{"formula": "BaMg2Si2", "sg": "I4/mmm, tetragonal", "case": "n-type conduction", "xc": "r2SCAN+SOC", "remark": "The undoped crystal's own electrons and holes change the coefficient by 10 μV/K or more up to 10²¹ per cm³ at 300 K, up to 10²¹ at 600 K and up to 10²¹ at 900 K, and the second set's often at heavier doping and lower temperature too. Those values, of which some even have their sign reversed, hang on the overlap, and on giving electrons and holes the same relaxation time. r2SCAN can close a real gap. HSE06 gives these bands no gap", "thermopower S with 1e+18 carriers/cm³ at 600 K [uV/K]": -1, "thermopower S with 1e+19 carriers/cm³ at 600 K [uV/K]": -1, "thermopower S with 1e+20 carriers/cm³ at 600 K [uV/K]": -5, "thermopower S with 1e+21 carriers/cm³ at 600 K [uV/K]": -45}
{"formula": "La3InO6", "sg": "Cmc21, orthorhombic", "case": "hole carriers", "xc": "HSE06+SOC", "thermopower S with 1e+18 carriers/cm³ at 600 K [uV/K]": 762, "thermopower S with 1e+19 carriers/cm³ at 600 K [uV/K]": 563, "thermopower S with 1e+20 carriers/cm³ at 600 K [uV/K]": 366, "thermopower S with 1e+21 carriers/cm³ at 600 K [uV/K]": 176}
{"formula": "GeSi7", "sg": "P-43m, cubic", "case": "n-type conduction", "xc": "r2SCAN+SOC", "remark": "The undoped crystal's own electrons and holes change the coefficient by 10 μV/K or more up to 10¹⁸ per cm³ at 600 K and up to 10¹⁹ at 900 K, and the second set's often at heavier doping and lower temperature too. Those values, of which some even have their sign reversed, hang on the gap, and on giving electrons and holes the same relaxation time. r2SCAN usually makes a gap too narrow. HSE06 gives these bands a gap of 0.94 eV", "thermopower S with 1e+18 carriers/cm³ at 600 K [uV/K]": -472, "thermopower S with 1e+19 carriers/cm³ at 600 K [uV/K]": -326, "thermopower S with 1e+20 carriers/cm³ at 600 K [uV/K]": -177, "thermopower S with 1e+21 carriers/cm³ at 600 K [uV/K]": -84}
{"formula": "Mg2CdTe3", "sg": "Cc, monoclinic", "case": "hole carriers", "xc": "HSE06+SOC", "thermopower S with 1e+18 carriers/cm³ at 600 K [uV/K]": 614, "thermopower S with 1e+19 carriers/cm³ at 600 K [uV/K]": 416, "thermopower S with 1e+20 carriers/cm³ at 600 K [uV/K]": 226, "thermopower S with 1e+21 carriers/cm³ at 600 K [uV/K]": 76}
{"formula": "LuAgSi", "sg": "P-62m, hexagonal", "case": "hole carriers", "xc": "HSE06+SOC", "thermopower S with 1e+18 carriers/cm³ at 600 K [uV/K]": -18, "thermopower S with 1e+19 carriers/cm³ at 600 K [uV/K]": -17, "thermopower S with 1e+20 carriers/cm³ at 600 K [uV/K]": -13, "thermopower S with 1e+21 carriers/cm³ at 600 K [uV/K]": 47}
{"formula": "YbCdSn", "sg": "P-62m, hexagonal", "case": "hole carriers", "xc": "r2SCAN+SOC", "remark": "The undoped crystal's own electrons and holes change the coefficient by 10 μV/K or more up to 10²¹ per cm³ at 300 K, up to 10²¹ at 600 K and up to 10²¹ at 900 K, and the second set's often at heavier doping and lower temperature too. Those values, of which some even have their sign reversed, hang on the overlap, and on giving electrons and holes the same relaxation time. r2SCAN can close a real gap", "thermopower S with 1e+18 carriers/cm³ at 600 K [uV/K]": -127, "thermopower S with 1e+19 carriers/cm³ at 600 K [uV/K]": -127, "thermopower S with 1e+20 carriers/cm³ at 600 K [uV/K]": -129, "thermopower S with 1e+21 carriers/cm³ at 600 K [uV/K]": -144}
{"formula": "Ba2LaSbO6", "sg": "R-3, rhombohedral", "case": "n-type conduction", "xc": "HSE06+SOC", "thermopower S with 1e+18 carriers/cm³ at 600 K [uV/K]": -596, "thermopower S with 1e+19 carriers/cm³ at 600 K [uV/K]": -400, "thermopower S with 1e+20 carriers/cm³ at 600 K [uV/K]": -220, "thermopower S with 1e+21 carriers/cm³ at 600 K [uV/K]": -84}
{"formula": "CdSe2O5", "sg": "C2/c, monoclinic", "case": "n-type conduction", "xc": "r2SCAN+SOC", "thermopower S with 1e+18 carriers/cm³ at 600 K [uV/K]": -660, "thermopower S with 1e+19 carriers/cm³ at 600 K [uV/K]": -462, "thermopower S with 1e+20 carriers/cm³ at 600 K [uV/K]": -268, "thermopower S with 1e+21 carriers/cm³ at 600 K [uV/K]": -103}